DFT (r2SCAN) run on Sr2AlBiO6(100) surface (I4/m, tetragonal), 5.6 Å slab finished: CBM depth below vacuum = 4.00 eV
rev-vdW-DF2 run on IrPTe (Pbca), (001) surface, 18.3 Å film finished: CBM depth below vacuum = 4.58 eV
DFT (PBEsol) run on Tl5BiTe4(010) surface (C2/m, monoclinic), 9.0 Å slab finished: CBM depth below vacuum = 3.79 eV
DFT (LDA) run on YMoN3(110) surface (P21/m, monoclinic), 6.0 Å slab finished: CBM depth below vacuum = 4.30 eV
DFT (LDA) run on Li2HgSiSe4(100) surface (I-42m, tetragonal), 11.4 Å slab finished: CBM depth below vacuum = 3.85 eV
DFT (LDA) run on In2PAs(100) surface (Pmn21, orthorhombic), 6.3 Å slab finished: CBM depth below vacuum = 4.68 eV
DFT (LDA) run on Ga2AlP3 (Cc), (010) surface, 11.6 Å film finished: CBM depth below vacuum = 4.42 eV
PBEsol+D3 run on Cd3Hg2Te5(100) surface (Imm2, orthorhombic), 4.6 Å slab finished: CBM depth below vacuum = 3.38 eV
rSCAN run on MgGe2I6 (C2/m, monoclinic), freestanding sheet, 1 layer thick finished: CBM depth below vacuum = 3.40 eV
mBEEF run on Ga3AlP3Sb(11-20) surface (R3m, rhombohedral), 7.9 Å slab finished: CBM depth below vacuum = 4.14 eV
DFT (r2SCAN) run on FrZnI3(110) surface (Cmc21, orthorhombic), 14.5 Å slab finished: CBM depth below vacuum = 1.92 eV
hybrid DFT (HSE06) run on Hf2PtSe3Te3, sulfur atom occupying a selenium lattice site (site 2 of 3) in a sheet, substitution level 1/9 finished: CBM depth below vacuum = 4.29 eV
HISS run on Cs3AuGe4 (Pmmn), (100) surface, 7.1 Å film finished: CBM depth below vacuum = 1.42 eV
DFT (r2SCAN) run on Ag2CdSiTe4 (I-42m), (100) surface, 9.4 Å film finished: CBM depth below vacuum = 4.71 eV
DFT (PBEsol) run on lanthanum yttrium oxide(10-11) surface (P6/mmm, hexagonal), 12.1 Å slab finished: CBM depth below vacuum = 1.80 eV
r²SCAN+D3(BJ) run on CdI2 (R-3m), sheet, 2 layers finished: CBM depth below vacuum = 3.81 eV